## dissociation of adsorbed HCHO into adsorbed CH₂ and O on C₆H₆-precovered Mo(110) (1.7 C₆H₆ per nm²), surface cell area 1.75 nm²
optB88-vdW//rev-vdW-DF2 results
remark: the same calculation in rev-vdW-DF2 missed its lab check on clean surfaces' barriers; the clean surface's cell may differ in width
transition-state destabilization relative to the clean surface, both energies referenced to the gas (positive = less stable): 0.03 eV